First-principles data

compound & system & functional & remark & E$_{t}$ − E$_{v}$ (+2/+1), 4H-SiC [eV] \\
\hline
C_i defect near the interface of nitrided SiO$_{2}$ on the (11$\bar{2}$0) face of 4H-SiC & 0.9 Å into the 4H-SiC from interface 2, bonded to 1 O at charge +2, bonded to 1 N + 3 Si at charge -2 & TASK & one site in one model; not converged with the cell's size; its depth differs with its charge; the same calculation in HSE06 missed its lab check & 0.48 \\